Task: estimate the r2SCAN on HSE06 geometries result for the Mo interstitial in 4H-SiC (4H polytype, charge +3, spin 3/2, about C3v symmetry, nucleus: Mo with 6 C at 2.11 to 2.32 Å and 6 Si at 2.27 to 2.56 Å, part of the defect and with the most spin) (remark: transition-metal guests' couplings missed their lab check; the ground state is unsure; the orbital term is left out, and may be large).
Answer: A_iso(⁹⁵Mo) 43.8 MHz and molybdenum-95 axial hyperfine coupling b (A∥ = a + 2b) -1.78 MHz